First-principles data

formula & space group & case & method & remark & ΔH$_{f}$ [eV atom⁻¹] \\
\hline
In$_{2}$Cu$_{5}$Ir$_{5}$ & P2/m, monoclinic & superlattice with 1/1 periodicity & MS-PBEl & doubtful: it includes the strain energy of another functional's geometry & 0.38 \\
TiSeHBr & R3m, rhombohedral & - & rev-vdW-DF2 & - & -1.02 \\
CuHg$_{2}$GaS$_{4}$ & I$\bar{4}$2m, tetragonal & - & GAM & - & -0.22 \\
ZrPt$_{2}$Ga & P6$_{3}$/mmc, hexagonal & - & mBEEF & doubtful: it includes the strain energy of another functional's geometry & -1.18 \\
ordered In$_{0.25}$Ga$_{0.25}$Al$_{0.5}$Sb$_{0.5}$As$_{0.5}$ & P222, orthorhombic & superlattice with 2/2 periodicity & DFT-PBEsol & - & 0.00 \\
Mg2Cd2CoCu3 & P4mm & 1 + 1 superlattice & DFT-r2SCAN & - & 0.06 \\
Na$_{2}$SrSeS & P3m1, trigonal & superlattice with 3/3 periodicity & WC & doubtful: it includes the strain energy of another functional's geometry & -1.57 \\
FeAuGa$_{2}$ & Pmma, orthorhombic & - & PET-OMat-S (machine-learned potential) & - & -0.08 \\